formula & symmetry & system & functional & remark & mean electron effective mass [m_e] & measured \\
\hline
zinc aluminate spinel & - & sheared by +4.5% between the [001] and [110] axes & GLLB-SC & - & 0.40 & - \\
hexagonal calcium platinum oxide (CaPtO$_{3}$) & #182 & - & TASK & doubtful & 2.21 & - \\
hexagonal Ba$_{3}$RhC$_{3}$N$_{3}$ & #176 & +0.8% uniaxial strain parallel to [11-20] & r2SCAN & - & 0.72 & - \\
ZrSiC2 & P3m1 & +1.5% biaxial strain in the (0001) plane & PBEsol & - & 0.32 & - \\
triclinic C$_{32}$H$_{30}$O$_{8}$S$_{2}$ & #2 & 1 GPa & PBEsol+D3(BJ) & doubtful: the result may have an error that comes from the set-up or the analysis & 4.11 & - \\
hexagonal chromium germanide (CrGe$_{2}$) & #180 & - & AM05 & doubtful: the gap is so narrow that the bands may be inverted & 3.11 & - \\
rhombohedral cesium lutetium scandium selenide (Cs$_{2}$LuScSe$_{4}$) & #166 & - & PBEsol & - & 0.53 & - \\
C7H8P4Te & P21 & - & rVV10 & - & 3.08 & - \\
monoclinic LiH$_{4}$PCO$_{3}$ & #14 & - & HSE06+D3(BJ) & - & 0.62 & - \\
C18H8B2N4O4 & P-1 & at 3 GPa & rVV10 & doubtful: two programs disagree under rVV10 & 1.98 & - \\
tetragonal BaTiO3 & P4mm & - & PBEsol & - & 0.59 & electron mass = 6.5 m_e (n-type) \\
CO2 & Pbcn & at 6 GPa & HSE06+D3(BJ) & - & 0.82 & - \\
orthorhombic C$_{6}$H$_{13}$ClN$_{2}$ & #36 & - & rev-vdW-DF2 & - & 1.19 & - \\
triclinic C$_{27}$H$_{22}$N$_{2}$O & #2 & 1 GPa & rVV10 & - & 2.20 & - \\
monoclinic C$_{6}$ClI$_{2}$N$_{3}$O$_{6}$ & #5 & - & LDA & doubtful & 4.88 & - \\
monoclinic lutetium scandium aluminum oxide (Lu$_{2}$ScAlO$_{6}$) & #12 & +1.5% uniaxial strain parallel to [010] & HSE06 & - & 0.53 & - \\
monoclinic Bi$_{4}$Sb$_{2}$Te$_{9}$ & #8 & - & r²SCAN+D3(BJ) & - & 0.12 & - \\
trigonal sodium potassium phosphide (NaK$_{5}$P$_{2}$) & #156 & - & PBEsol+D3(BJ) & - & 0.13 & - \\
monoclinic CdN$_{4}$H$_{8}$Cl$_{2}$ & #12 & - & PBEsol+D3 & - & 0.86 & - \\
triclinic C$_{24}$H$_{16}$F$_{4}$I$_{2}$N$_{2}$ & #2 & +1.2% uniaxial strain parallel to [010] & HSE06+D3(BJ) & doubtful & 5.48 & - \\
triclinic C$_{4}$H$_{8}$N$_{10}$O$_{8}$ & #2 & (001) plane strained biaxially by +1.5% & HSE06+D3(BJ) & doubtful & 4.75 & - \\
SiSn & F-43m & - & PBEsol+SOC & - & 0.13 & - \\
LiAuF2 & R-3m & - & r2SCAN & - & 1.12 & - \\
trigonal Rb$_{3}$Na$_{3}$Cd$_{6}$AsP$_{5}$ & #157 & - & MS0 & - & 0.06 & - \\
monoclinic C$_{6}$Br$_{4}$O$_{6}$Ru$_{2}$ & #12 & sheared by +3.6% between the [100] and [010] axes & rVV10 & doubtful & 3.30 & - \\
orthorhombic strontium aluminum selenide (Sr$_{2}$Al$_{2}$Se$_{5}$) & #46 & - & r2SCAN & - & 0.29 & - \\
cubic Ag$_{2}$HfSO$_{6}$ & #225 & 5 GPa & HLE17 & - & 0.53 & - \\
tetragonal calcium titanium trioxide & - & -2.25% uniaxial strain parallel to [001] & r2SCAN & doubtful & 0.79 & - \\
triclinic C$_{8}$H$_{6}$O$_{4}$S$_{2}$W & #2 & 3 GPa & HSE06+D3 & - & 2.82 & - \\
trigonal magnesium zinc oxide (MgZnO$_{2}$) & #156 & -1.5% uniaxial strain parallel to [11-20] & rSCAN & - & 0.28 & - \\
tetragonal strontium scandium oxide (Sr$_{2}$Sc$_{2}$O$_{5}$) & #123 & - & HSE06 & - & 0.75 & - \\
trigonal sodium indium hafnium fluoride (NaInHfF$_{6}$) & #149 & +3% biaxial strain in (10-10), no Poisson relaxation & AK13 & doubtful & 2.58 & - \\